Computed values

At the HSE level, the (010) surface of Na3LiWO5 (P-1) (11.4 Å film) shows a computed smallest valence-to-conduction band gap at the same k-point of 4.298 eV.